Formula, Case, Method, Net spin on all the Ga atoms [electrons], Net spin on all the Ge atoms [electrons], Net spin on all the O atoms [electrons], Net spin on all the Ti atoms [electrons]
monoclinic Ga2O3, "Ti–Ge complex (Ti(Ga)–Ge(Ga)), net charge +1, electron spin 1/2, host Ga sites with 4 bonds to O averaging 1.84 Å and 6 averaging 2.00 Å, symmetry close to C1", r²SCAN on HSE06 geometries, 0.03, 0.01, 0.08, 0.89